Calculated properties

compound  symmetry  system  theory  mean distance to the nearest neighbour [Å]  distance between the film's outermost nuclei [Å]  shortest distance between two atoms [Å]
YRhGe  No. 62  (110) slab, d$_{slab}$ = 7.2 Å  r²SCAN  2.557  6.294  2.342